Crystal; Space group; System; Functional; Remark; Classical e⁻ capture barrier (CCD curve crossing, q_initial = -4) [eV]; E_b (Marcus), electron capture, q = -4 [eV]
o-hafnium oxide; Pca2_1; Ta_Hf defect, total spin moment of 1 μB in the -4 charge state and 0 μB in the -5 charge state; r²SCAN; "an unsure charge correction; such barriers missed their lab check, and real ones can be far lower"; 0.15; 0.15